DFT results

compound; case; method; remark; transition level above valence band of amorphous InGaZnO4 (+2/+1) [eV]
N_O defect near the interface between amorphous SiO₂ and the amorphous InGaZnO₄ beneath it; layer: amorphous InGaZnO₄, distance from interface 1: 2.5 Å, bonded atoms: 1 Ga + 1 In + 1 Zn; TASK; "one site in one model; a metastable level in HSE06; includes a wider rearrangement of the stack; not converged with the cell's size; the same calculation in HSE06 missed its lab check"; 1.45